Simulation summary

With DFT-PBE, we obtain for intermetallic Fe2CoPd (P4/mmm) a density of states within about 0.2 eV of the Fermi level of 0.690 states/eV per atom, a mean Fermi velocity of 3.477 10⁵ m/s, a spin polarisation near the Fermi level of -58.29 %, a shear modulus (Hill average) of 73.64 GPa, a Young's modulus (Hill average) of 193.6 GPa and an elastic constant C11 of 274.9 GPa.